Computed values

When the reaction N-AlMe2* + H → N-AlMe(CH2)* + H2 (hydrogen abstraction by a radical; following N-H* + AlMe3 → N-AlMe2* + CH4; the grafted Al is bonded to one N and one NH2 of the surface) on AlN(10-10), with one NH2 on each top Al and one H on each top N (0.93 nm² cell) is calculated with r2SCAN+rVV10, the E<sub>HOMO</sub> (slab, vs. vacuum, after reaction, any gas product removed) is -5.35 eV, the slab LUMO energy relative to vacuum after the reaction step (any gaseous product removed) is -2.52 eV and the change in outward dipole moment per cell from the pre-reaction to the post-reaction surface (any gaseous product removed) is 0.01 e Å.

We ran r2SCAN+rVV10 on the etch step *ZnF + HF(g) → *ZnF-F + H (on 1 O) (HF splitting its H-F bond; once the site has reacted with 1 HF) on pristine amorphous InGaZnO<sub>4</sub> (at a site with one Zn that starts bonded to F at 1.96, O at 1.96, O at 1.98 and O at 2.04 Å, 1.16 nm² cell) (remark: one patch of a glass that a learned potential made; the reference surface relaxed to a lower form) and found that its pre-reaction highest occupied energy level of the slab with respect to vacuum is -6.93 eV, its slab LUMO energy vs. vacuum before the reaction step is -5.23 eV and its change in surface-normal dipole per cell with products adsorbed vs. the pre-reaction surface (outward positive) is -0.12 e Å.

We ran r2SCAN+rVV10 on hydroxylated anatase TiO<sub>2</sub>(001) with 4.7 × 10¹⁴ terminal OH cm⁻² and 3.1 × 10¹⁴ adsorbed HCl cm⁻² (1.28 nm² surface cell) and found that its E<sub>VBM</sub> − E<sub>vac</sub> of the slab is -7.60 eV and its E<sub>LUMO</sub> − E<sub>vac</sub> of the slab is -5.32 eV.

When an inhibitor layer of (dimethylamino)trimethylsilane (bound by SiMe3(NMe2) + H* → SiC3H9* + C2H7N) on hydroxylated (0001) face of hexagonal wurtzite ZnO with OH in bridging positions at 5.6 groups per nm² (A = 1.44 nm², θ = 0.7 molecules nm⁻²) is calculated with r2SCAN+rVV10 (remark: this layer may not form), the highest occupied state of the slab referenced to the vacuum level is -4.50 eV and the E<sub>CBM</sub> − E<sub>vac</sub> of the slab is -2.92 eV.

When the reaction CH3* → CH2* + H* (decomposition of an adsorbed fragment; the group's H moves to a surface C atom that is two bonds from its site) at two neighbouring top atoms (C-CH3 and bare C) on otherwise H-covered diamond(111) (0.88 nm² supercell) is calculated with r2SCAN+rVV10 (remark: its k-points omit Γ, so the gap may be too wide), the vacuum-aligned highest occupied eigenvalue of the initial slab is -4.04 eV and the energy of the slab's lowest unoccupied state relative to the vacuum level before reaction is -1.74 eV.

When the etch step (*O)3Si(OH) + HF(g) → (*O)3SiF + H2O(g) (HF replacing OH, with a neighbouring group of the surface as the proton's relay) on α-quartz SiO2(10-10) with 7.6 vicinal silanols per nm² (1.31 nm² cell) is calculated with r2SCAN+rVV10, the pre-reaction highest occupied energy level of the slab with respect to vacuum is -8.50 eV, the slab LUMO energy vs. vacuum before the reaction step is -2.06 eV, the highest occupied eigenvalue of the reacted slab, referenced to the vacuum level, with no gas-phase products present is -8.18 eV and the lowest unoccupied energy level of the slab relative to vacuum after the reaction step and removal of any gaseous product is -1.96 eV.

We ran r2SCAN+rVV10 on a full inhibitor layer of benzenethiol (bound by PhSH + OH* → C6H5S* + H2O) on amorphous HfO<sub>2</sub> surface with an OH density of 6.7 nm⁻² (A = 1.19 nm², θ = 4.2 molecules nm⁻²) (remark: one patch of a glass that a learned potential made; the full layer is unfavourable at 200 °C and 100 Pa) and found that its highest occupied state of the slab referenced to the vacuum level is -4.76 eV and its E<sub>CBM</sub> − E<sub>vac</sub> of the slab is -1.92 eV.

We ran r2SCAN+rVV10 on the etch step (*Ge)2Si(OH)2 + H2O(g) → (*Ge)Si(OH)3 + *GeH (H2O breaking the Si-Ge back bond; once the site has reacted with 1 H2O) on hydrogen-passivated Si<sub>0.5</sub>Ge<sub>0.5</sub>(100)-2×1 surface with a single H bonded to every dimer atom (site: Si, initial bonds: O 1.64 Å, O 1.65 Å, Ge 2.38 Å, Ge 2.39 Å, bond broken: 2.38 Å, cell area: 1.22 nm²) (remark: its k-points omit Γ, so the gap may be too wide; one random arrangement of the alloy) and found that its pre-reaction highest occupied energy level of the slab with respect to vacuum is -4.93 eV and its slab LUMO energy vs. vacuum before the reaction step is -3.27 eV.

When the etch step CH3Cl(g) → CH3 (on 1 O) + Cl (on 1 Sn) (CH3Cl breaking its C-Cl bond) on clean rutile-type SnO<sub>2</sub>(110) (1.29 nm² surface cell) is calculated with r2SCAN+rVV10 (remark: sensitive to the slab's thickness), the pre-reaction highest occupied energy level of the slab with respect to vacuum is -7.83 eV, the slab LUMO energy vs. vacuum before the reaction step is -6.43 eV and the change in outward dipole moment per cell from the initial surface to the transition state is 0.32 e Å.

We ran r2SCAN+rVV10 on the originally bare (0001) face of alpha-Al<sub>2</sub>O<sub>3</sub> after uptake of 0.7 HBr molecules per square nanometer (1.37 nm² surface cell) and found that its E<sub>VBM</sub> − E<sub>vac</sub> of the slab is -6.94 eV and its E<sub>LUMO</sub> − E<sub>vac</sub> of the slab is -1.93 eV.

When the etch step (*Si)(*SiF)SiF2 + H(g) → (*Si)SiHF2 + *SiF• (H• breaking the Si-Si chain bond; once the site has reacted with 1 F2) on Si(110), with one F on each top Si atom (1.25 nm² cell) is calculated with r2SCAN+rVV10 (remark: its k-points omit Γ, so the gap may be too wide), the pre-reaction highest occupied energy level of the slab with respect to vacuum is -7.08 eV and the slab LUMO energy vs. vacuum before the reaction step is -5.07 eV.

When β-Si<sub>3</sub>N<sub>4</sub>(0001) (6.0 NH<sub>2</sub>/nm², 6.0 NH/nm²) after uptake of 2.7 HCl/nm² (1.50 nm² surface cell) is calculated with r2SCAN+rVV10, the E<sub>VBM</sub> − E<sub>vac</sub> of the slab is -5.53 eV and the E<sub>LUMO</sub> − E<sub>vac</sub> of the slab is -0.86 eV.

When the etch step (*Ge)3GeF + H2O(g) → (*Ge)2GeF(OH) + *GeH (H2O breaking the Ge-Ge back bond) on Ge(111), with one H on each top Ge atom (1.25 nm² cell) is calculated with r2SCAN+rVV10 (remark: its k-points omit Γ, so the gap may be too wide), the pre-reaction highest occupied energy level of the slab with respect to vacuum is -4.99 eV and the slab LUMO energy vs. vacuum before the reaction step is -3.50 eV.

When α-PdCl2(110) (1.55 nm² cell) is calculated with HSE06-D3(BJ)//r2SCAN+rVV10, the E<sub>VBM</sub> − E<sub>vac</sub> of the slab is -7.51 eV and the E<sub>LUMO</sub> − E<sub>vac</sub> of the slab is -4.96 eV.

We ran r2SCAN+rVV10 on initially bare m-ZrO<sub>2</sub>(-111) at an oxygen replacement density of 5.3 nm⁻², with 2 F taking the place of each O (1.33 nm² surface cell) and found that its E<sub>VBM</sub> − E<sub>vac</sub> of the slab is -8.69 eV and its E<sub>LUMO</sub> − E<sub>vac</sub> of the slab is -4.59 eV.

When a neutral Ga atom on Al's site in clean AlN(0001)-(2×2) surface with Al adatoms (1.00 nm² supercell) is calculated with r2SCAN+rVV10 (remark: its k-points omit Γ, so the gap may be too wide), the highest occupied level of the slab (with Ga in the fifth atomic layer, relative to vacuum) is -4.50 eV and the lowest unoccupied level of the slab (with Ga in the fifth atomic layer, relative to vacuum) is -3.01 eV.